DFT results

When the reaction CH2C(CH2)CH2O* → tmm* + O* on Ru(10-11) (tmm: trimethylenemethane) is calculated with harmonic transition-state theory on optB88-vdW//rev-vdW-DF2 (remark: the same calculation in rev-vdW-DF2 missed its lab check on barriers), the log10 k_f(200 °C) in s⁻¹ is 7.9, the log10 k_f(300 °C) in s⁻¹ is 8.9, the log10 k_f(400 °C) in s⁻¹ is 9.6 and the log10 of the backward rate constant in site⁻¹ s⁻¹ at 300 °C and unit coverages is -1.5. We ran harmonic transition-state theory on rev-vdW-DF2 on AlO* dissociation to Al* and O* on the Mo(111) surface (remark: this method missed its lab check on barriers; the barrier may be too low, as DFT didn't follow the whole path) and found that its log10 k_f(200 °C) in s⁻¹ is 5.3, its log10 k_f(300 °C) in s⁻¹ is 6.6, its log10 k_f(400 °C) in s⁻¹ is 7.6 and its log10 of the backward rate constant in site⁻¹ s⁻¹ at 300 °C and unit coverages is 6.9.